Simulation summary

r2SCAN, of the electrons alone, at long wavelengths run on K3NbTe3Se [No. 62] finished: birefringence = 0.207, refractive index = 2.266
r2SCAN, of the electrons alone, at long wavelengths run on Cu2CdTiSe4 [No. 121] finished: birefringence = 0.252, refractive index = 3.271